When perovskite BaHfS$_{3}$ (0 0 1) (3.5 Å thick film) is calculated with DFT-PBEsol, the average distance from each atom to its closest neighbor is 2.551 angstrom, the extent of the slab's atomic coordinates along the surface normal is 2.122 angstrom and the min. internuclear distance is 2.392 angstrom. We ran DFT-PBEsol on a thin (100)-oriented layer of Ca$_{2}$Pd$_{2}$Cu (film thickness ~7 Å, plane indexed on the ordered lattice, Sr replacing the outermost Ca atoms) and found that its average distance from each atom to its closest neighbor is 2.650 angstrom, its vertical distance between the top and bottom atoms is 6.814 angstrom and its substituent–host NN distance in the slab is 2.960 angstrom. When the (11-20) surface of MnFe3Ni in R3m (4.8 Å film) is calculated with DFT-PBEsol (remark: doubtful), the average distance from each atom to its closest neighbor is 2.347 angstrom, the extent of the slab's atomic coordinates along the surface normal is 3.910 angstrom and the min. internuclear distance is 2.321 angstrom. We ran DFT-r2SCAN on Nb$_{2}$Ni (1 0 0) in I4/mcm, No. 140 (12.3 Å thick film) and found that its average distance from each atom to its closest neighbor is 2.540 angstrom, its extent of the slab's atomic coordinates along the surface normal is 10.73 angstrom and its min. internuclear distance is 2.427 angstrom.